Simulation summary

Q: What does r²SCAN+rVV10 give for the band of the symmetric Ge-H stretch of GeH2 bonded to Ge (one mode per cell) at the reacting site after the step Ge2H6(g) → Ge2H5* + H* (at neighbouring atoms of two dimers in one row (bare Si and bare Si)) on bare silicon (001) surface with a 2×1 reconstruction (2.4 nm² surface cell) (remark: the product may have lower forms)?
A: The harm. freq. is 2139 cm⁻¹, the fundamental frequency in the Morse oscillator model is 2062 cm⁻¹ and the harmonic frequency with H replaced by D is 1519 cm⁻¹.

Q: What does PBEsol give for the band of the Hf-N stretch of NH2 bonded to Hf and N (mixed with the skeletal bend at NH bonded to Hf and N; one mode per cell) at the reacting site after the step O-HfCl3* + N2H4 → O-HfCl2(NHNH2)* + HCl (earlier: HfCl4 binds at O-H and loses Cl as HCl) on low-cristobalite SiO2(101) (single-silanol coverage: 4.9 nm⁻²) (1.6 nm² surface cell) (remark: such values missed their lab check in r2SCAN+rVV10; the product may have lower forms; less sure, as it couples to atoms that were held)?
A: The harm. freq. is 357 cm⁻¹.